With r2SCAN+rVV10, we obtain for Ga2Te5 (I4/m) a tellurium 5p band centre (filled states only, valence band top at zero) of -2.35 eV.
Calculations on BaLaCuTe3 (Cmcm) with r2SCAN+rVV10 yield a copper 3d band centre (filled states only, valence band top at zero) of -1.85 eV, a 5s-projected electron count per Te site in the occupied bands of 1.8, a tellurium 5s band centre (filled states only, valence band top at zero) of -10.52 eV, a 5p-projected electron count per Te site in the occupied bands of 4.9 and a tellurium 5p band centre (filled states only, valence band top at zero) of -2.16 eV.
With r2SCAN meta-GGA, we obtain for Cu2CdSiSe4 (I-42m) a selenium 4p band centre (filled states only, valence band top at zero) of -3.72 eV.
Calculations on K2SnTe3 (Cmce) with r2SCAN+rVV10 yield a tellurium 5s band centre (filled states only, valence band top at zero) of -10.16 eV, a 5p-projected electron count per Te site in the occupied bands of 4.7 and a tellurium 5p band centre (filled states only, valence band top at zero) of -1.49 eV.
Calculations on GeNb2Te4 (P21/c) with r2SCAN+rVV10 yield a tellurium 5s band centre (filled states only, valence band top at zero) of -11.53 eV, a 5p-projected electron count per Te site in the occupied bands of 4.1 and a tellurium 5p band centre (filled states only, valence band top at zero) of -3.24 eV.
Calculations on ErAgTe2 (P-421m) with r2SCAN+rVV10 yield a tellurium 5p band centre (filled states only, valence band top at zero) of -2.70 eV.
With r2SCAN+rVV10, we obtain for Rb4EuBr6 (R-3c) a bromine 4p band centre (filled states only, valence band top at zero) of -4.48 eV.
With r2SCAN+rVV10, we obtain for BiAuCl6 (P-1) a chlorine 3p band centre (filled states only, valence band top at zero) of -1.65 eV.
With r2SCAN+rVV10, we obtain for K3Sr2USe6 (C2/m) a selenium 4p band centre (filled states only, valence band top at zero) of -1.24 eV.
With r2SCAN meta-GGA, we obtain for GaMo4S8 (F-43m) a sulfur 3p band centre (filled states only, valence band top at zero) of -3.73 eV.
With r2SCAN+rVV10, we obtain for Cs3Sc2PuTe6 (C2/m) a plutonium 5f band centre (filled states only, valence band top at zero) of -0.67 eV, a 5s-projected electron count per Te site in the occupied bands of 1.7, a tellurium 5s band centre (filled states only, valence band top at zero) of -10.51 eV, a 5p-projected electron count per Te site in the occupied bands of 4.8 and a tellurium 5p band centre (filled states only, valence band top at zero) of -1.99 eV.
With r2SCAN meta-GGA, we obtain for AuAlCr4S8 (F-43m) a sulfur 3p band centre (filled states only, valence band top at zero) of -3.36 eV.